DFT results

AM05 run on AlBN₂ in P3m1, at 6 GPa finished: calculated minimum direct energy gap = 5.223 eV